DFT results

r2SCAN predicts that a (001) slab of CdMgGe2P4 (#82) has a surface energy per unit area of 0.90 J m⁻².
r2SCAN gives Cr4GeSe8 (#216) a bulk modulus B of 54 GPa.
G₀W₀@r²SCAN (with r²SCAN's spin-orbit coupling added) predicts that Ga3AlN4 (Pm) has a calculated G0W0+SOC direct band gap of 4.08 eV and a calculated direct QP gap minus fundamental QP gap (G_0W_0, SOC included) of 0.00 eV.
r²SCAN with the gap of HSE06, with independent particles predicts that Li2Si3O7 (lithium trisilicate) (#57) has an Im(ñ) of the film at 193 nm of 0.00 and a n_film(193 nm) of 1.63.